Computed values

DFT-LDA predicts that MnS (manganese(II) sulfide) (space group R-3m) has an electron band mass of 0.73 m₀.
DFT (PBEsol) gives BiNbO4 (space group Cmc21) (+1.5% biaxial strain in the (001) plane, other dimensions held) an electron band mass of 0.85 m₀.
DFT (PBEsol) predicts that LaY$_{4}$ScO$_{9}$ (space group Cm) has an electron band mass of 1.18 m₀.
WC predicts that Al$_{5}$Sb$_{3}$Te$_{3}$ (space group Pmm2) has an electron band mass of 0.19 m₀.
MS2 gives Ga$_{2}$Se$_{2}$Te (space group I4$_{1}$md) (-0.5% biaxial strain parallel to (100)) (remark: doubtful) an electron band mass of 0.40 m₀.
rVV10 predicts that C$_{3}$H$_{12}$AlN (space group R3m) (remark: doubtful) has an electron band mass of 1.76 m₀.
r2SCAN+rVV10 gives ordered Mo$_{0.25}$W$_{0.75}$Te$_{2}$ (space group Imm2) (+1% biaxial strain parallel to (010)) an electron band mass of 0.60 m₀.
r2SCAN+rVV10 gives GeC$_{2}$O$_{4}$ (space group C2/c) (remark: doubtful) an electron band mass of 3.49 m₀.